[r2SCANh] rhombohedral TiYSr3O6 [R-3c]: computed minimum vertical gap between the valence and conduction bands = 1.92 eV, density = 5.21 g/cm3
[hybrid DFT (HSE06)] rhombohedral MoFe2O6 [R3m]: computed minimum vertical gap between the valence and conduction bands = 3.49 eV, density = 4.10 g/cm3, energy relative to competing phases = 77 meV/atom
[SCAN] rhombohedral BaCs4I6 [R-3c]: computed minimum vertical gap between the valence and conduction bands = 4.42 eV
[r2SCAN+U] monoclinic Mo3FeO6 [Pc]: computed minimum vertical gap between the valence and conduction bands = 1.33 eV
[hybrid DFT (HSE06)] cinnabar-type mercury selenide [P3221]: computed minimum vertical gap between the valence and conduction bands = 1.49 eV; vs experiment: HgSe (F-43m): band gap = 0.0 eV (zero-gap material)
[hybrid DFT (HSE06)] pyrochlore Lu2Ge2O7 [Fd-3m]: computed minimum vertical gap between the valence and conduction bands = 5.40 eV, bandgap calculated with spin–orbit coupling (SOC) = 5.19 eV
[r2SCANh] rhombohedral MgCN2 (magnesium cyanamide) [R-3m]: computed minimum vertical gap between the valence and conduction bands = 5.89 eV, density = 2.47 g/cm3, energy relative to competing phases = -316 meV/atom
[hybrid DFT (HSE06)] monoclinic IrBiBaLiO6 [Cm]: computed minimum vertical gap between the valence and conduction bands = 1.84 eV, density = 7.65 g/cm3, energy relative to competing phases = -1 meV/atom